Calculated properties

formula & space group & system & functional & result & experiment \\
\hline
LiBaP & P31m & C substituting for P (next to 3 Ba and 6 Li), 1 in 9 & LDA & calculated width of the largest electronic gap close to E$_{F}$ 0.905 eV; calculated highest occupied to lowest unoccupied eigenvalue gap 0.000 eV & - \\
rhombohedral MgO$_{2}$Zn & R-3m & oxygen-site nitrogen ($\mathrm{N_{O}}$), 1/14 substitution & r2SCANh & calculated width of the largest electronic gap close to E$_{F}$ 3.082 eV; calculated highest occupied to lowest unoccupied eigenvalue gap 0.000 eV; total spin magnetic moment of the cell 1 μ_B; maximum atom-resolved spin moment 0.454 μ_B & Mg0.5Zn0.5O (alloy): band gap = 4.5 eV (film, metastable solid solution) \\
rhombohedral lanthanum chromite & - & Ga_Cr center, 1 in every 8 substituted & LDA & calculated width of the largest electronic gap close to E$_{F}$ 1.278 eV; calculated highest occupied to lowest unoccupied eigenvalue gap 1.278 eV & undoped LaCrO3 (orthorhombic, Pnma): optical gap = 3.4 eV (optical measurement) \\
cubic spinel Ge$_{3}$N$_{4}$ & - & - & PBE0@PBE & calculated width of the largest electronic gap close to E$_{F}$ 4.032 eV; calculated highest occupied to lowest unoccupied eigenvalue gap 4.032 eV & - \\